Simulation summary

HISS gives ordered Na$_{1.5}$Li$_{1.5}$H$_{2}$At (C222, orthorhombic) (remark: doubtful: it includes the strain energy of another functional's geometry) an excess enthalpy over a mechanical mixture of I4/mmm Na$_{3}$H$_{2}$At and I4/mmm Li$_{3}$H$_{2}$At of 1.034 meV per atom.
HISS predicts that ordered Na$_{0.5}$Li$_{2.5}$H$_{2}$At (C222, orthorhombic) (remark: doubtful: it includes the strain energy of another functional's geometry) has an excess enthalpy over a mechanical mixture of I4/mmm Na$_{3}$H$_{2}$At and I4/mmm Li$_{3}$H$_{2}$At of 5.926 meV per atom.